Computed values

Formula & Space group & Theory & ρ$_{calc}$ [g cm⁻³] & Energy relative to the most stable decomposition products [meV per atom] & Energy of cohesion [eV/atom] \\
\hline
KNb$_3$O$_8$ (potassium triniobate) & P2$_1$/m & r2SCAN meta-GGA & 4.00 & 75 & 6.35 \\
BaAl$_4$Se$_7$ & Pmn2$_1$ & r2SCAN meta-GGA & 4.14 & 16 & 4.14 \\